Formula  Space group  expt.  Theory  Remark  Result
ThCs4O4  C2/m, no. 12  -  HSE06  -  calculated direct gap Eg^dir 3.43 eV; calculated fundamental gap including spin–orbit effects 3.01 eV; calculated spin-orbit-corrected direct band-gap energy 3.26 eV
Mn2BO3F  Pnma, no. 62  -  HSE06  -  calculated direct gap Eg^dir 4.02 eV
Tc2ZnO8  P-3m1, no. 164  -  HSE06  -  calculated direct gap Eg^dir 4.72 eV; calculated fundamental gap including spin–orbit effects 4.62 eV
NbMnLaCaO6  Pc, no. 7  -  r²SCAN+U  -  calculated direct gap Eg^dir 2.98 eV
C19H16N2OS  P1, no. 1  -  HSE06  -  calculated direct gap Eg^dir 2.91 eV; calculated fundamental gap including spin–orbit effects 2.82 eV
C28H18Cl6  P-1, no. 2  -  HSE06  -  calculated direct gap Eg^dir 4.57 eV; calculated fundamental gap including spin–orbit effects 4.55 eV
ordered Ba0.25Ca0.75Br2  R-3m, no. 166  -  HSE06  -  calculated direct gap Eg^dir 5.49 eV; calculated fundamental gap including spin–orbit effects 5.41 eV
Ba4Ta2O9  P-3c1  -  HSE06  -  calculated direct gap Eg^dir 5.33 eV; calculated fundamental gap including spin–orbit effects 5.20 eV; calculated spin-orbit-corrected direct band-gap energy 5.33 eV
LiGaS2O8  C2/m, no. 12  -  HSE06  -  calculated direct gap Eg^dir 6.71 eV; calculated fundamental gap including spin–orbit effects 6.47 eV
TlCo2PaO6  Cmcm  -  HSE06  -  calculated direct gap Eg^dir 3.33 eV; calculated fundamental gap including spin–orbit effects 3.20 eV
K2Ag2GeSe4  Fddd  K2Ag2GeSe4 (orthorhombic): band gap 2.0 eV  HSE06  -  calculated direct gap Eg^dir 2.10 eV; calculated fundamental gap including spin–orbit effects 2.03 eV
C6H9ClN2O6S  P21, no. 4  -  HSE06  -  calculated direct gap Eg^dir 5.17 eV; calculated fundamental gap including spin–orbit effects 5.08 eV
LiAt·H2O  Pmma  -  HSE06  -  calculated direct gap Eg^dir 3.75 eV; calculated fundamental gap including spin–orbit effects 2.85 eV; calculated spin-orbit-corrected direct band-gap energy 2.94 eV
Sr2BaTe3  Immm, no. 71  -  r²SCAN+rVV10  -  calculated direct gap Eg^dir 2.47 eV; calculated fundamental gap including spin–orbit effects 1.73 eV
VCa2O3  P-3m1, no. 164  -  HSE06  -  calculated direct gap Eg^dir 3.16 eV
Y2SiO7C  P-1, no. 2  -  GW (G0W0@r²SCAN)  -  calculated direct gap Eg^dir 8.14 eV; quasi-particle pole strength at the valence band top 0.79; QP weight at the CBM 0.85; calculated fundamental gap including spin–orbit effects 8.14 eV; calculated spin-orbit-corrected direct band-gap energy 8.14 eV
SrN3F  P21/m, no. 11  -  HSE06  -  calculated direct gap Eg^dir 5.98 eV; calculated fundamental gap including spin–orbit effects 5.70 eV
ordered Na1.5Li0.5ZnH4  P-3m1, no. 164  -  HSE06  -  calculated direct gap Eg^dir 5.29 eV; calculated fundamental gap including spin–orbit effects 5.06 eV
Cs4US8C8N8  P4/n, no. 85  -  HSE06  -  calculated direct gap Eg^dir 2.95 eV
SnInAgSe4  I-4, no. 82  SnInAgSe4 (tetragonal): band gap 0.94 eV  HSE06  -  calculated direct gap Eg^dir 1.56 eV; calculated fundamental gap including spin–orbit effects 1.44 eV; calculated spin-orbit-corrected direct band-gap energy 1.44 eV
ErNd2Cs3Se6  C2/m, no. 12  -  HSE06  4f levels left out  calculated direct gap Eg^dir 2.96 eV
AlCaAsO  P63mc, no. 186  -  HSE06  -  calculated direct gap Eg^dir 3.27 eV; calculated fundamental gap including spin–orbit effects 2.76 eV
PrSI  R-3m, no. 166  -  r²SCAN+rVV10  4f levels left out  calculated direct gap Eg^dir 3.02 eV; calculated fundamental gap including spin–orbit effects 2.58 eV; calculated spin-orbit-corrected direct band-gap energy 2.92 eV
Na2CsCl3  Immm, no. 71  -  HSE06  -  calculated direct gap Eg^dir 6.16 eV; calculated fundamental gap including spin–orbit effects 6.14 eV